DFT results

According to r2SCAN, Cu3Zn (Pmmn) has a plasma energy ħω_p of 8.49 eV, a Fermi velocity vF (rms) of 11.3 ×10⁵ m/s, a product of electrical resistivity ρ and carrier mean free path λ of 7.94 ×10⁻¹⁶ Ω m², a smallest intraband plasma frequency of 7.72 eV, an ωp,max of 9.41 eV and a resistivity–mean free path product along the best axis of 6.54 ×10⁻¹⁶ Ω m².
According to r2SCAN, ScMgInGa (Pmmm) has a plasma energy ħω_p of 5.19 eV, a Fermi velocity vF (rms) of 8.25 ×10⁵ m/s, a product of electrical resistivity ρ and carrier mean free path λ of 15.7 ×10⁻¹⁶ Ω m², a smallest intraband plasma frequency of 5.12 eV, an ωp,max of 5.24 eV and a resistivity–mean free path product along the best axis of 15.2 ×10⁻¹⁶ Ω m².
At the r2SCAN level, rhombohedral PtAu2Sn3 (#167) shows a plasma energy ħω_p of 5.92 eV, a Fermi velocity vF (rms) of 9.67 ×10⁵ m/s, a product of electrical resistivity ρ and carrier mean free path λ of 14.4 ×10⁻¹⁶ Ω m², a smallest intraband plasma frequency of 5.76 eV, an ωp,max of 5.99 eV and a resistivity–mean free path product along the best axis of 14.2 ×10⁻¹⁶ Ω m².
At the r2SCAN level, tetragonal BaFeAsO (#129) shows a plasma energy ħω_p of 1.79 eV, a Fermi velocity vF (rms) of 1.89 ×10⁵ m/s, a product of electrical resistivity ρ and carrier mean free path λ of 35.4 ×10⁻¹⁶ Ω m², a smallest intraband plasma frequency of 0.16 eV, an ωp,max of 2.19 eV and a resistivity–mean free path product along the best axis of 23.7 ×10⁻¹⁶ Ω m².
According to r2SCAN, orthorhombic ReFeP (#62) has a plasma energy ħω_p of 1.17 eV, a Fermi velocity vF (rms) of 1.53 ×10⁵ m/s, a product of electrical resistivity ρ and carrier mean free path λ of 67.4 ×10⁻¹⁶ Ω m², a smallest intraband plasma frequency of 0.89 eV, an ωp,max of 1.38 eV and a resistivity–mean free path product along the best axis of 53.4 ×10⁻¹⁶ Ω m².
According to r2SCAN, Ca2AuGe (P21/m) has a plasma energy ħω_p of 2.56 eV, a Fermi velocity vF (rms) of 3.67 ×10⁵ m/s, a product of electrical resistivity ρ and carrier mean free path λ of 29.6 ×10⁻¹⁶ Ω m², a smallest intraband plasma frequency of 1.55 eV, an ωp,max of 3.54 eV and a resistivity–mean free path product along the best axis of 16.2 ×10⁻¹⁶ Ω m².
According to r2SCAN, orthorhombic PdPt3Ga (#63) has a plasma energy ħω_p of 3.97 eV, a Fermi velocity vF (rms) of 3.52 ×10⁵ m/s, a product of electrical resistivity ρ and carrier mean free path λ of 13.1 ×10⁻¹⁶ Ω m², a smallest intraband plasma frequency of 3.32 eV, an ωp,max of 4.41 eV and a resistivity–mean free path product along the best axis of 11.1 ×10⁻¹⁶ Ω m².
At the r2SCAN level, rhombohedral La3Pt8Ge (#160) shows a plasma energy ħω_p of 2.87 eV, a Fermi velocity vF (rms) of 3.73 ×10⁵ m/s, a product of electrical resistivity ρ and carrier mean free path λ of 23.4 ×10⁻¹⁶ Ω m², a smallest intraband plasma frequency of 2.79 eV, an ωp,max of 3.02 eV and a resistivity–mean free path product along the best axis of 21.7 ×10⁻¹⁶ Ω m².
According to r2SCAN, tetragonal Y5Al2Sb (#140) has a plasma energy ħω_p of 1.85 eV, a Fermi velocity vF (rms) of 2.01 ×10⁵ m/s, a product of electrical resistivity ρ and carrier mean free path λ of 32.2 ×10⁻¹⁶ Ω m², a smallest intraband plasma frequency of 1.76 eV, an ωp,max of 1.89 eV and a resistivity–mean free path product along the best axis of 32.0 ×10⁻¹⁶ Ω m².
At the r2SCAN level, tetragonal HfPd2Pt (#139) shows a plasma energy ħω_p of 4.43 eV, a Fermi velocity vF (rms) of 6.06 ×10⁵ m/s, a product of electrical resistivity ρ and carrier mean free path λ of 16.2 ×10⁻¹⁶ Ω m², a smallest intraband plasma frequency of 3.95 eV, an ωp,max of 5.26 eV and a resistivity–mean free path product along the best axis of 12.5 ×10⁻¹⁶ Ω m².
At the r2SCAN+rVV10 level, rhombohedral Y8NTe3S3 (#166) shows a plasma energy ħω_p of 2.19 eV, a Fermi velocity vF (rms) of 3.46 ×10⁵ m/s, a product of electrical resistivity ρ and carrier mean free path λ of 38.8 ×10⁻¹⁶ Ω m², a smallest intraband plasma frequency of 1.07 eV, an ωp,max of 2.57 eV and a resistivity–mean free path product along the best axis of 28.5 ×10⁻¹⁶ Ω m².
According to r2SCAN, orthorhombic Ba3MgGa4 (#59) has a plasma energy ħω_p of 1.52 eV, a Fermi velocity vF (rms) of 2.53 ×10⁵ m/s, a product of electrical resistivity ρ and carrier mean free path λ of 68.8 ×10⁻¹⁶ Ω m², a smallest intraband plasma frequency of 0.86 eV, an ωp,max of 1.89 eV and a resistivity–mean free path product along the best axis of 51.6 ×10⁻¹⁶ Ω m².
At the r2SCAN level, TiPdCuZn (F-43m) shows a plasma energy ħω_p of 4.22 eV, a Fermi velocity vF (rms) of 3.50 ×10⁵ m/s and a product of electrical resistivity ρ and carrier mean free path λ of 10.2 ×10⁻¹⁶ Ω m².
According to r2SCAN, monoclinic Sc6GeP2Te3 (#12) has a plasma energy ħω_p of 3.27 eV, a Fermi velocity vF (rms) of 4.96 ×10⁵ m/s, a product of electrical resistivity ρ and carrier mean free path λ of 23.7 ×10⁻¹⁶ Ω m², a smallest intraband plasma frequency of 2.17 eV, an ωp,max of 3.84 eV and a resistivity–mean free path product along the best axis of 17.3 ×10⁻¹⁶ Ω m².
According to r2SCAN, orthorhombic IrCuIn2 (#38) has a plasma energy ħω_p of 5.68 eV, a Fermi velocity vF (rms) of 6.85 ×10⁵ m/s, a product of electrical resistivity ρ and carrier mean free path λ of 12.1 ×10⁻¹⁶ Ω m², a smallest intraband plasma frequency of 3.79 eV, an ωp,max of 7.82 eV and a resistivity–mean free path product along the best axis of 6.97 ×10⁻¹⁶ Ω m².
At the r2SCAN level, monoclinic MgIn3Ga4 (#12) shows a plasma energy ħω_p of 7.49 eV, a Fermi velocity vF (rms) of 10.9 ×10⁵ m/s, a product of electrical resistivity ρ and carrier mean free path λ of 10.1 ×10⁻¹⁶ Ω m², a smallest intraband plasma frequency of 6.94 eV, an ωp,max of 7.79 eV and a resistivity–mean free path product along the best axis of 9.28 ×10⁻¹⁶ Ω m².
At the r2SCAN level, tetragonal Zr4MnNi (#97) shows a plasma energy ħω_p of 2.11 eV, a Fermi velocity vF (rms) of 1.62 ×10⁵ m/s, a product of electrical resistivity ρ and carrier mean free path λ of 19.6 ×10⁻¹⁶ Ω m², a smallest intraband plasma frequency of 1.93 eV, an ωp,max of 2.19 eV and a resistivity–mean free path product along the best axis of 18.3 ×10⁻¹⁶ Ω m².
According to r2SCAN, monoclinic Mg4InGa (#12) has a plasma energy ħω_p of 7.54 eV, a Fermi velocity vF (rms) of 12.2 ×10⁵ m/s, a product of electrical resistivity ρ and carrier mean free path λ of 11.2 ×10⁻¹⁶ Ω m², a smallest intraband plasma frequency of 7.14 eV, an ωp,max of 7.86 eV and a resistivity–mean free path product along the best axis of 10.6 ×10⁻¹⁶ Ω m².
At the r2SCAN level, cubic TaFe4Ag (#216) shows a plasma energy ħω_p of 3.62 eV, a Fermi velocity vF (rms) of 2.30 ×10⁵ m/s, a product of electrical resistivity ρ and carrier mean free path λ of 11.3 ×10⁻¹⁶ Ω m² and a transport spin polarisation of 35 %.
According to r2SCAN, tetragonal MgTi2In3 (#123) has a plasma energy ħω_p of 3.29 eV, a Fermi velocity vF (rms) of 4.08 ×10⁵ m/s, a product of electrical resistivity ρ and carrier mean free path λ of 20.0 ×10⁻¹⁶ Ω m², a smallest intraband plasma frequency of 2.46 eV, an ωp,max of 3.64 eV and a resistivity–mean free path product along the best axis of 15.9 ×10⁻¹⁶ Ω m².
According to r2SCAN, orthorhombic Ba2Au3Bi (#69) has a plasma energy ħω_p of 2.65 eV, a Fermi velocity vF (rms) of 5.01 ×10⁵ m/s, a product of electrical resistivity ρ and carrier mean free path λ of 43.7 ×10⁻¹⁶ Ω m², a smallest intraband plasma frequency of 0.90 eV, an ωp,max of 3.22 eV and a resistivity–mean free path product along the best axis of 29.0 ×10⁻¹⁶ Ω m².
At the r2SCAN+rVV10 level, monoclinic Y6Pt2Te3Se (#12) shows a plasma energy ħω_p of 1.92 eV, a Fermi velocity vF (rms) of 2.76 ×10⁵ m/s, a product of electrical resistivity ρ and carrier mean free path λ of 40.1 ×10⁻¹⁶ Ω m², a smallest intraband plasma frequency of 1.67 eV, an ωp,max of 2.21 eV and a resistivity–mean free path product along the best axis of 33.7 ×10⁻¹⁶ Ω m².
According to r2SCAN, tetragonal La3Ru2B2N3 (#139) has a plasma energy ħω_p of 4.14 eV, a Fermi velocity vF (rms) of 5.33 ×10⁵ m/s, a product of electrical resistivity ρ and carrier mean free path λ of 16.3 ×10⁻¹⁶ Ω m², a smallest intraband plasma frequency of 1.19 eV, an ωp,max of 5.00 eV and a resistivity–mean free path product along the best axis of 11.2 ×10⁻¹⁶ Ω m².
At the r2SCAN level, hexagonal Hf3IrAl3Si2 (#189) shows a plasma energy ħω_p of 3.09 eV, a Fermi velocity vF (rms) of 3.22 ×10⁵ m/s, a product of electrical resistivity ρ and carrier mean free path λ of 19.9 ×10⁻¹⁶ Ω m², a smallest intraband plasma frequency of 2.23 eV, an ωp,max of 3.44 eV and a resistivity–mean free path product along the best axis of 16.9 ×10⁻¹⁶ Ω m².